DFT results

crystal	space group	system	functional	result
RaSr3Ti4O12	P4/mmm, No. 123	-	DFT (r2SCAN)	O vacancy formation energy E_vac at the surface 4.83 eV
ScTiSb	P4/nmm, No. 129	(0 0 1) face	DFT (r2SCAN)	work function 2.78 eV
Ti3B2	P4/mbm, No. 127	(2 2 1) face	DFT (r2SCAN)	γ_surf 2.78 J m⁻²
Zr4C3N	R-3m, No. 166	point defect P_i	DFT (r2SCAN)	change in total cell magnetisation on addition of one phosphorus atom 0.00 μB
TbIrIn	P-62m, No. 189	neutral point defect V_In, In-rich	DFT (r2SCAN)	formation energy E_f 2.35 eV
V3AsTe3	P63/m, No. 176	(10-10) face	DFT (r2SCAN)	γ_surf 0.61 J m⁻²
Al2SnTe	I-42d, No. 122	-	r2SCAN+rVV10	shear modulus μ 26 GPa; elastic modulus 66 GPa
Nb4Ru	C2/m, No. 12	-	DFT (r2SCAN)	formation energy E_f of the most favorable swap defect between two different elements -0.33 eV
CsPbBr2Cl	Cmcm	-	HSEsol	enthalpy of formation -1.47 eV atom⁻¹
Ba2YMoO6	Fm-3m, No. 225	-	DFT (r2SCAN)	enthalpy of formation -3.08 eV atom⁻¹
half-Heusler YPtSb	-	-	r2SCANh	magnetic moment 0.00 μB per atom
K2Cd3GeP4	P-3m1	(10-10) surface	DFT (r2SCAN)	γ_surf 0.44 J m⁻²
Sb4As3	R-3m, No. 166	-	r2SCAN+rVV10	magnetic moment 0.00 μB per atom
SrYScTe4	Pnma, No. 62	(1 0 0) face, against: water	HSE06, as a correction to r2SCAN+rVV10	ionisation potential at the HSE06 level 4.46 eV; electron affinity (EA) from the HSE06 hybrid functional 3.41 eV
Mg18Zn8MnO27	R-3m, No. 166	(01-12) face	DFT (r2SCAN)	γ_surf 1.01 J m⁻²
Cu2C3S3	P-1, No. 2	-	r2SCAN+rVV10	enthalpy of formation 0.03 eV atom⁻¹